Calculated properties

Formula	Symmetry	Method	Result
Co$_4$Ir$_2$MoTa	No. 38	SevenNet-0 (machine-learned potential)	shear modulus (Hill average) 52.72 GPa; Young's modulus (Hill average) 146.8 GPa; Poisson's ratio (Hill average) 0.392; longitudinal speed of sound in a polycrystal 4.563 km/s; transverse speed of sound in a polycrystal 1.923 km/s; elastic Debye temperature 274.9 K
TlCdCrI6	P312	SevenNet-0 (machine-learned potential)	shear modulus (Hill average) 5.42 GPa; Young's modulus (Hill average) 14.61 GPa; elastic constant C11 28.68 GPa; elastic constant C12 16.75 GPa; elastic constant C13 11.08 GPa; elastic constant C33 17.11 GPa
In$_3$N$_2$As	No. 119	PET-OMAD-S (machine-learned potential)	shear modulus (Hill average) 29.28 GPa; Young's modulus (Hill average) 79.69 GPa; elastic constant C11 131.0 GPa; elastic constant C12 71.35 GPa; elastic constant C13 83.90 GPa; elastic constant C33 117.9 GPa
BiScO$_4$	No. 65	MACE-MPA-0 (machine-learned potential)	shear modulus (Hill average) 67.46 GPa; Young's modulus (Hill average) 174.6 GPa; Poisson's ratio (Hill average) 0.294; longitudinal speed of sound in a polycrystal 5.949 km/s; transverse speed of sound in a polycrystal 3.213 km/s; elastic Debye temperature 448.8 K